Simulation summary

Within r²SCAN, marcasite-type OsP2 is found to have a hole mass (harmonic mean over directions) of 0.888 m_e, a shear modulus (Hill average) of 172.3 GPa, a Young's modulus (Hill average) of 411.9 GPa, a Poisson's ratio (Hill average) of 0.195 and a longitudinal speed of sound in a polycrystal of 6.945 km/s.
Within PBE, B4N3As (Pmm2) (keeping the B4N3P lattice) is found to have a theoretical band gap of 0.0 eV.